Calculations on Ga2RuY8 (C2/m) with r²SCAN yield a net magnetization of 0.11 Bohr magnetons per atom. Calculations on Li3Sc3USe8 (R-3m) with r²SCAN yield an avg. Bader vol. (Li) of 4.1 Å^3, an avg. Bader vol. (Sc) of 10.8 Å^3, an avg. Bader vol. (U) of 19.9 Å^3 and an avg. Bader vol. (Se) of 34.7 Å^3. Calculations on Th3Ni5 (P-62m) with r²SCAN yield a Th 6d electron count per atom (filled states) of 3.1, a barycentre of the filled part of the Th 6d band referenced to the Fermi energy of -2.73 eV, a Th 5f electron count per atom (filled states) of 0.6, a barycentre of the filled part of the Th 5f band referenced to the Fermi energy of -1.91 eV, a Ni 3d electron count per atom (filled states) of 8.8 and a barycentre of the filled part of the Ni 3d band referenced to the Fermi energy of -2.18 eV. With r²SCAN, we obtain for Y8P3NS4 (R-3m) a hyperbolic window width of 0.00 eV and an average interband contribution to Im(ε) in the 800–2500 nm range of 7.9.